Computed values

β-Si3N4 [P63/m], Hf on Si's site next to P on Si's site, charge 0, spin 1/2, about C1 symmetry, nucleus: Si with 4 N at 1.66 to 1.74 Å, 3.05 Å from the atom with the most spin
functional: DD-PBE0 on HSE06 geometries
remark: this charge is never the stable one; the isotropic part lacks core polarization
A_iso(²⁹Si): -41.0 MHz
²⁹Si dipolar hyperfine coupling T (A∥ = a_iso + 2T): -2.26 MHz

Q³ α-cristobalite SiO2(101) surface (4.9 SiOH nm⁻²), loss peak (mostly the O-H stretch of weakly hydrogen-bonded OH bonded to Si; the lower in wavenumber of 2 such) in the infrared difference spectrum (after less before, reacting groups only, field normal to the surface, 20 cm-1 line width) of the step O-MoOCl3* + H → O-MoOCl2* + HCl (earlier: MoOCl4 binds at O-H and loses Cl as HCl), cell covering 1.6 square nanometres
functional: r²SCAN+rVV10
remark: such values missed their lab check in r2SCAN+rVV10; the product may have lower forms
wave number (harmonic): 3751 cm-1

vanadium(IV) carbide [#225], one B atom captured by the C monovacancy, nearest neighbors of B: 6 V
functional: r²SCAN
remark: not checked against measurements; run without spin, though r2SCAN would give the crystal moments
ZPE-uncorrected E_bind(B_i–vacancy) with attraction taken as positive: 1.00 eV
binding energy Eb between the vacancy and the B interstitial (zero-point vibrations included, positive if binding is favourable): 1.00 eV

CH3* on Al/Cu-terminated η2-CuAl(001), Miller indices in the b < c < a setting
functional: detailed balance with unit sticking on rev-vdW-DF2
remark: this method missed its lab check on binding energies
log₁₀ of the desorption rate coefficient in s⁻¹ at 200 °C: -9.4
log₁₀ of the desorption rate coefficient in s⁻¹ at 300 °C: -5.0
log₁₀ of the desorption rate coefficient in s⁻¹ at 400 °C: -2.0